Crystal & Space group & Case & Theory & Remark & Result \\
\hline
BiZnSr2N & P21/m & (10-1) face, Bi-terminated, with Sr beneath & r²SCAN+rVV10 & - & outer atoms move out from slab middle (Bi) -0.02 Å \\
ZrOTe & P4/nmm & aluminum substituting for zirconium (Al_{Zr}) & DFT-HSE06 & - & transition level above valence band (+1/-1) 0.35 eV; transition level below conduction band (+1/-1) 0.94 eV \\
molybdenite (moly disulfide) & P63/mmc & defect pair of fluorine substituting for sulfur and rhenium substituting for molybdenum (F_{S}–Re_{Mo}) & DFT-HSE06 & - & transition level above valence band (+1/0) 0.34 eV; transition level below conduction band (+1/0) 1.10 eV; transition level above valence band (0/-1) 1.40 eV; transition level below conduction band (0/-1) 0.04 eV \\
Ag2GeSeS2 & Cmc21 & (010) face, Ag2Se-terminated, with Ge beneath & DFT-r2SCAN & - & outer atoms move out from slab middle (Se) 0.19 Å; outer atoms move out from slab middle (Ag) -0.87 Å \\
β-La2WO6 & P212121 & O vacancy, site 4a at 0.17 0.3 0.25 & DD-RSH-CAM & further charges may be stable & transition level above valence band (+2/+1) 4.44 eV; transition level below conduction band (+2/+1) 1.36 eV; transition level above valence band (+1/0) 4.91 eV; transition level below conduction band (+1/0) 0.88 eV \\
ZnHgMg2S4 & I-42m & (110) face, HgZnS2-terminated, with S beneath, from the bulk band edges & DFT-HSE06 & - & electron affinity 4.30 eV \\
Hg0.371Zn0.629Te & F-43m & random alloy & DFT-HSE06 & - & computed band gap 1.31 eV \\
A-type lanthanum sesquioxide & - & chromium substituting for lanthanum (Cr_{La}) & DFT-HSE06 & - & transition level above valence band (+3/+2) 0.98 eV; transition level below conduction band (+3/+2) 4.30 eV; transition level above valence band (+2/+1) 1.27 eV; transition level below conduction band (+2/+1) 4.01 eV; transition level above valence band (+1/0) 2.82 eV; transition level below conduction band (+1/0) 2.46 eV \\
AuBaSeF & Cmme & (201) face, Ba-terminated, with Se beneath & DFT-r2SCAN & - & surface energy 0.40 J/m² \\
Mn2Nb Laves phase & - & (10-11) face, terminated by half a plane of Mn, with 2 Mn beneath & DFT-r2SCAN & - & work function 4.07 eV \\
CaAs2O6 & P-31m & self-trapped hole (STH) & DFT-r2SCAN & - & trapping energy 0.88 eV; level above valence band 2.16 eV; distortion energy 1.28 eV; hopping barrier 0.24 eV \\
Al5C3N & P63/mmc & boron substituting for carbon (B_{C}), 2a position with (x, y, z) = (0, 0, 0) & r²SCAN with HSE06 band edges & further charges may be stable & transition level above valence band (0/-1) 0.35 eV; transition level below conduction band (0/-1) 1.97 eV \\
cubic trihafnium tetranitride & I-43d & hafnium self-interstitial (Hf_{i}) & DFT-HSE06 & - & transition level above valence band (+4/+2) 0.88 eV; transition level below conduction band (+4/+2) 1.07 eV; transition level above valence band (+2/+1) 1.87 eV; transition level below conduction band (+2/+1) 0.08 eV \\
GaCrCo2 & Fm-3m & (110) face, GaCrCo2-terminated, with GaCrCo2 beneath & DFT-r2SCAN & - & outer atoms move out from slab middle (Cr) -0.06 Å; outer atoms move out from slab middle (Ga) -0.01 Å; outer atoms move out from slab middle (Co) 0.04 Å \\
Pd5ScS & P4/mmm & (100) face, terminated by half a plane of ScPd2, with Pd3S beneath & DFT-r2SCAN & - & outer atoms move out from slab middle (Sc) -0.23 Å; outer atoms move out from slab middle (Pd) -0.10 Å \\
NaI3O8 & P-4 & interstitial Li, in equilibrium with the phases into which the crystal would decompose & r²SCAN with HSE06 band edges & further charges may be stable & formation energy with Fermi level at valence band top (charge +1) -1.05 eV \\
Bi2Sr2O2Se3 & C2/m & missing strontium atom (v_{Sr}) & r²SCAN with HSE06 band edges & further charges may be stable & transition level above valence band (0/-2) 0.07 eV; transition level below conduction band (0/-2) 1.62 eV \\
ordered Hf0.5Zr0.5O2 & Pc & defect pair of magnesium substituting for hafnium and tungsten substituting for hafnium (Mg_{Hf}–W_{Hf}), ordered alloy structure & PBE0 & - & binding energy (positive if they attract) (Mg_Hf(-1) + W_Hf(+2) → Mg_Hf–W_Hf(+1)) 0.63 eV; binding energy (positive if they attract) (Mg_Hf(-2) + W_Hf(+2) → Mg_Hf–W_Hf(0)) 0.87 eV; binding energy (positive if they attract) (Mg_Hf(-2) + W_Hf(+1) → Mg_Hf–W_Hf(-1)) 0.49 eV; binding energy (positive if they attract) (Mg_Hf(-2) + W_Hf(0) → Mg_Hf–W_Hf(-2)) 0.06 eV; binding energy (positive if they attract) (Mg_Hf(-2) + W_Hf(-1) → Mg_Hf–W_Hf(-3)) -0.14 eV \\
V0.75Mo2.25B2 & P4/mbm & random-alloy phase & DFT-r2SCAN & - & mixing energy -20.2 meV/atom; interaction parameter -0.179 eV per shared site; density 8.33 g/cm³; volume above Vegard's law 0.4 % \\
calcium molybdenum oxide & I41/amd & (101) face, O-terminated, with Mo, O and 2 O beneath & DFT-r2SCAN & - & computed gap at face 3.29 eV \\
GaNiBi2O6 & R3 & - & DFT-r2SCAN & - & net moment 0.00 μB per atom \\
DyTb2Cs3S6 & C2/m & missing terbium atom (v_{Tb}), at the allowed chemical potentials that minimize its formation energy & r²SCAN+rVV10 with HSE06 band edges & further charges may be stable & formation energy with Fermi level at valence band top (charge +3) 1.58 eV; formation energy with Fermi level at valence band top (charge +2) 2.14 eV; formation energy with Fermi level at valence band top (charge +1) 2.57 eV; formation energy with Fermi level at valence band top (charge 0) 4.04 eV; formation energy with Fermi level at valence band top (charge -1) 4.98 eV; formation energy with Fermi level at valence band top (charge -2) 6.15 eV \\
tetragonal LaOCl & P4/nmm & (001) surface, ending in Cl over La, from the bulk band edges & DFT-r2SCAN & - & electron affinity 2.91 eV \\
AlZn2O2N & Cmc21 & antisite nitrogen on the oxygen sublattice (N_{O}), host decomposition products as atomic reservoirs & r²SCAN with HSE06 band edges & - & formation energy with Fermi level at valence band top (charge +1) 0.69 eV; formation energy with Fermi level at valence band top (charge 0) 1.39 eV; formation energy with Fermi level at valence band top (charge -1) 2.88 eV \\